{"formula": "monoclinic K₅RbAu₂Br₄", "sg": "C2, monoclinic", "xc": "HSE06", "average nearest-neighbor distance around Rb (CN = 6) [Å]": 3.459, "average nearest-neighbor distance around K (CN = 6) [Å]": 3.378}